DFT results

| Formula | Symmetry | System | Functional | Remark | Distance from Si to its nearest atom (in the bulk, charge +1) [Å] | Löwdin charge of Si (in the bulk, charge +1) [e] |
|---|---|---|---|---|---|---|
| GaP | F-43m | Si on Ga's site at the Ga core of the Lomer edge dislocation, Burgers vector 1/2⟨110⟩, line along ⟨110⟩, glide plane (001), core structure: 5/7 ring, one defect per 15.4 Å of line | r2SCAN | the crystal between the cell's cores is strongly sheared | 2.29 | 0.47 |